Calculated properties

Crystal, Symmetry, Functional, Formation enthalpy [eV per atom]
K4CaZnO4, I222, r2SCAN, -1.7
BaCuAu2Te3, P2_1/m, r2SCAN, -0.5
LiMg4Au5Ge5, Imm2, r2SCAN, -0.3
Na2CaTa2O7, I4/mmm, HSE06, -2.8
KZnGe, P4/nmm, r2SCAN, -0.1
Sr2HgO2Cl2, C2/m, r2SCAN, -2.3
PdAu2, C2/m, r2SCAN, -0.1
Cs2Li2ZrPo4, C2/m, r2SCAN, -1.0